Simulation summary

With MACE-MPA-0 (machine-learned potential), we obtain for gamma′-Ni3Al in Pm-3m (-0.8% biaxial strain in the (001) plane) a min. optical phonon freq. at Γ (imag. as negative) of 180.3 1/cm.
Calculations on Ba₂Nb₂O₇ in C2/m (at a pressure of 4 GPa) with DFT (r2SCAN) yield a min. optical phonon freq. at Γ (imag. as negative) of -49.25 1/cm.
Calculations on CoPdB₂ in Amm2 with DFT (r2SCAN) yield a min. optical phonon freq. at Γ (imag. as negative) of 185.5 1/cm.
Calculations on ordered Mg₀.₅Hg₀.₅Se₀.₇₅Te₀.₂₅ in R3m ((112̄0) biaxial strain, ε = -1%) with DFT-PBEsol yield a min. optical phonon freq. at Γ (imag. as negative) of 17.69 1/cm.
Calculations on MoO₂ (molybdenum dioxide) in P4₂/mnm (at the lattice parameters of VO₂) with hybrid DFT (HSE06) yield a min. optical phonon freq. at Γ (imag. as negative) of -402.1 1/cm.
With PET-OMAD-S (machine-learned potential), we obtain for YBiO2S in P3m1 a min. optical phonon freq. at Γ (imag. as negative) of 95.15 1/cm, an average κ_L at 300 K of 4.523 W/mK, a phonon thermal conductivity κ_ph in the plane normal to c at 300 K of 4.921 W/mK, a lattice thermal conductivity in the c direction at 300 K of 3.727 W/mK and a Tr(κ_L)/3 at 300 K with zero isotopic mass variance of 4.528 W/mK.
With hybrid DFT (HSE06), we obtain for Ta2VSi2Ge in Cmmm a min. optical phonon freq. at Γ (imag. as negative) of -118.1 1/cm.
With EAM (force field), we obtain for ZrTiPd in P4/nmm (+1.6% biaxial strain in the (001) plane, other dimensions held) (remark: doubtful: it relaxed to a cell whose proportions differ from the given one's by over 8%) a min. optical phonon freq. at Γ (imag. as negative) of 83.10 1/cm.
Calculations on YZn₃InO₆ in R3m with DFT (r2SCAN) yield a min. optical phonon freq. at Γ (imag. as negative) of 50.73 1/cm, an average high-frequency dielectric constant of 4.316 and a polarization-averaged long-wavelength refractive index of 2.078.
Calculations on 3R-MoSSe with r2SCAN+D3(BJ) yield a min. optical phonon freq. at Γ (imag. as negative) of 210.0 1/cm.
Calculations on cubic strontium fluoride in Fm3̄m with DFT (r2SCAN) yield a min. optical phonon freq. at Γ (imag. as negative) of 224.6 1/cm.
Calculations on ZnIn₂TiO₆ in R3 with DFT-PBEsol yield a min. optical phonon freq. at Γ (imag. as negative) of 95.53 1/cm, an average high-frequency dielectric constant of 5.443, a polarization-averaged long-wavelength refractive index of 2.333 and an optical anisotropy Δn (n_e − n_o) of -0.135.
Calculations on Cs₂KAt₃ in P3̄m1 with DFT (r2SCAN) yield a min. optical phonon freq. at Γ (imag. as negative) of 29.08 1/cm, an average high-frequency dielectric constant of 2.920, a polarization-averaged long-wavelength refractive index of 1.709 and an optical anisotropy Δn (n_e − n_o) of 0.008.
Calculations on Ga₂Te₅ (digallium pentatelluride) in I4/m (-2.4% strain applied along the [001] axis) with DFT (r2SCAN) yield a min. optical phonon freq. at Γ (imag. as negative) of 67.12 1/cm, an average high-frequency dielectric constant of 12.16 and a polarization-averaged long-wavelength refractive index of 3.487.
With DFT (r2SCAN), we obtain for SrAlO₃ in Pm3̄m (strained +1.5% in shear between [110] and [001]) a min. optical phonon freq. at Γ (imag. as negative) of 199.1 1/cm.
Calculations on ordered Cd₀.₄Hg₀.₂Zn₀.₄Se in R3m with DFT (r2SCAN) yield a min. optical phonon freq. at Γ (imag. as negative) of 20.92 1/cm and an average κ_L at 300 K of 1.609 W/mK.
With HSE06+D3(BJ), we obtain for AsSI in C2/m (on the lattice of SbSI) a min. optical phonon freq. at Γ (imag. as negative) of -118.8 1/cm.
Calculations on Hf₂ZrRh in P4/mmm (-0.8% strain applied along the [110] axis) with DFT-PBEsol yield a min. optical phonon freq. at Γ (imag. as negative) of 82.76 1/cm.
With PET-OMat-S (machine-learned potential), we obtain for ordered MgScMo₀.₅W₀.₅O₄ in C2/m (remark: not the ground state; doubtful: it relaxed to a cell whose proportions differ from the given one's by over 8%) a min. optical phonon freq. at Γ (imag. as negative) of 114.5 1/cm.
With DFT-PBEsol, we obtain for Sc₂MnAuC in P4/mmm (at a pressure of 2 GPa) (remark: not the ground state) a min. optical phonon freq. at Γ (imag. as negative) of 97.57 1/cm.
Calculations on Ca₆SnSe₂S₆ in Fm3̄m with rev-vdW-DF2 yield a min. optical phonon freq. at Γ (imag. as negative) of 88.02 1/cm.
Calculations on ordered Ga₀.₅Al₀.₅P in R3m (+1.5% biaxial (0001) strain at constant perpendicular cell length) with DFT (r2SCAN) yield a min. optical phonon freq. at Γ (imag. as negative) of 99.81 1/cm.
Calculations on TiW₂CN₂ in Amm2 with DFT-PBEsol yield a min. optical phonon freq. at Γ (imag. as negative) of 145.3 1/cm.
Calculations on Li₂HgSiS₂Se₂ in C2 with DFT (r2SCAN) yield a min. optical phonon freq. at Γ (imag. as negative) of 47.35 1/cm.
With MACE-MPA-0 (machine-learned potential), we obtain for ThCr2Si2-type LaCo₂P₂ in I4/mmm a min. optical phonon freq. at Γ (imag. as negative) of 94.77 1/cm.
Calculations on ordered Cd₀.₅Zn₀.₅O in P3m1 with DFT (r2SCAN) yield a min. optical phonon freq. at Γ (imag. as negative) of 25.08 1/cm, an average κ_L at 300 K of 5.849 W/mK, a phonon thermal conductivity κ_ph in the plane normal to c at 300 K of 7.366 W/mK and a Tr(κ_L)/3 at 300 K with zero isotopic mass variance of 6.015 W/mK.
Calculations on ScAlN2 in P4/mmm (+1.2% biaxial strain in the (001) plane) with DFT-PBEsol yield a min. optical phonon freq. at Γ (imag. as negative) of 140.6 1/cm.
Calculations on Ba2AlNbO6 in Fm-3m (-1.2% uniaxial strain along [111]) with DFT (r2SCAN) yield a min. optical phonon freq. at Γ (imag. as negative) of 139.2 1/cm, an average high-frequency dielectric constant of 4.535, a polarization-averaged long-wavelength refractive index of 2.130 and an optical anisotropy Δn (n_e − n_o) of -0.005.
With DFT (r2SCAN), we obtain for LaScCu₂ in P4/mmm (at the lattice parameters of LaScZn₂) a min. optical phonon freq. at Γ (imag. as negative) of 59.27 1/cm.
Calculations on LiO₂Cl in Cmcm (at a pressure of 1 GPa) with DFT (LDA) yield a min. optical phonon freq. at Γ (imag. as negative) of 62.72 1/cm.
With BLYP+D3, we obtain for Cd₃Ga₃Te₂SeI₃ in P31m a min. optical phonon freq. at Γ (imag. as negative) of 29.65 1/cm.
With rev-vdW-DF2, we obtain for ordered In₀.₂₅Al₀.₇₅As₀.₂₅P₀.₇₅ in Amm2 a min. optical phonon freq. at Γ (imag. as negative) of 64.09 1/cm.